Computed values

Task: estimate the r2SCAN on r2SCAN+rVV10 geometries result for a surface O atom (bonded to 2 Hf, and to Ta of the adsorbate; 0.2 Å above the adsorbate-free surface's top heavy atom; one of 2 alike) beside reacted TaCl5 (split into Cl4Ta (on Hf and O) and Cl (on Hf)) on clean (001)-oriented monoclinic HfO2 surface (0.95 nm⁻² coverage) (remark: the surface is metastable, as it has a lower form; other products may be lower).
Answer: Bader charge of O (ground state) -1.27 e and Bader charge of O (with the core hole, counting its charge) -0.79 e

Task: estimate the r2SCAN ΔSCF on r2SCAN+rVV10 geometries result for a surface Zn atom (bonded to 3 O, and to C of the adsorbate; 0.3 Å above the adsorbate-free surface's top heavy atom) beside the adsorbed product of the step InMe3 → InMe2* + Me* on bare w-ZnO(10-10) (0.75 nm⁻² coverage) (remark: its lab check passed, but had no case like this; its calibration, in a metal, may not carry over; the product may have lower forms).
Answer: core-level Zn 2p3/2 binding energy (from the vacuum level of the adsorbate-free surface, calibrated to one measured line) 1025.83 eV